compound; symmetry; method; remark; result
beta-TeO₃; -; r2SCAN+rVV10; without LO-TO splitting; highest-frequency Γ mode without LO–TO splitting 849 cm^-1
hexagonal BaPtAs; P6₃/mmc, hexagonal; r2SCAN+rVV10; -; "energy relative to the most stable decomposition products 28 meV per atom; density of states at the Fermi energy 0.78 per eV per atom"
Cu2O; Pn-3m; r²SCAN; -; magnetic moment 0.00 μ_B/atom
Sc2RuOs; Fm-3m; r²SCAN; -; "crystal density 9.66 g/cm^3; energy relative to the most stable decomposition products 58 meV per atom; energy of cohesion 6.07 eV/atom; density of states at the Fermi energy 1.00 per eV per atom"